DFT results

(0001) face of wurtzite-structure ZnO after hydroxylation, carrying 5.6 OH bridges per nm², surface Zn atom (bonded to 4 O; 1.4 Å below the adsorbate-free surface's top heavy atom) beside intact adsorbed SiMe3(NMe2), coverage 0.92 per nm²
functional: r²SCAN ΔSCF on r²SCAN+rVV10 geometries
remark: its lab check passed, but had no case like this; the slab has an unscreened polarization field; the slab's own field lowers the top's lines by roughly 0.2 eV against the substrate's; its calibration, in a metal, may not carry over; a bond of the surface opens
Zn 2p3/2 core-level binding energy (CLBE, from the surface's pre-adsorption vacuum level, aligned to one measured peak): 1024.69 eV